Simulation summary

Mn2Zn5, film, in (001) orientation,, film thickness ca. 10 Å, Miller–Bravais indices {11-23} in the underlying hexagonal lattice by PBEsol+DMFT (remark: not the ground state) => largest lasting moment of a d shell in the paramagnet 3.564 μB, largest instantaneous moment of a d shell 3.660 μB
AlB2-type yttrium diboride, Re substitutional on Y (Re_Y), 1/18 substitution by DFT-PBEsol (remark: doubtful) => substitution energy 0.79 eV
Nb6Mo5Ru(001) slab (Immm), 20.3 Å slab by MS-PBEl => work function 4.40 eV
Ti5ZnSb2(101) slab (I4/mcm), 11.4 Å slab by MACE-MPA-0 (machine-learned potential) => surface energy 1.40 J/m2
MgLaPd2(10-10) slab (R-3m), 7.8 Å slab by DFT (r2SCAN) => surface energy 1.12 J/m2
InSnSb (P3m1), (11-20) surface, 4.3 Å film by HISS+SOC (remark: doubtful) => calculated smallest direct gap 0.571 eV
BaAlAsPO8 (P3m1) by DFT (r2SCAN) (remark: doubtful: two programs disagree under PBEsol) => mean distance from As to its 4 nearest neighbours 1.665 Å
SnSi7C8 (Fmm2) by DD-RSH-CAM => calculated widest gap near the Fermi level 2.317 eV, calculated gap between filled and empty levels 2.317 eV
lithium azide (LiN3) (R-3m) by RS-DDH => calculated widest gap near the Fermi level 6.455 eV, calculated gap between filled and empty levels 6.455 eV
TaW3N4 (Pmm2), Mo substitutional on W (Mo_W) (site 2 of 3), 1/12 substitution by DFT-PBEsol => density of states within about 0.4 eV of the Fermi level 0.438 states/eV per atom
Sr3IrC3P2N (Pm) by CAM-B3LYP => calculated band gap 2.80 eV
PtV2Te6, neutral Te vacancy (Vac_Te) (next to 1 Pt and 2 V) in a sheet, simulation box of 27 atoms by DFT-PBEsol (remark: doubtful) => net spin moment of the cell 2.632 μB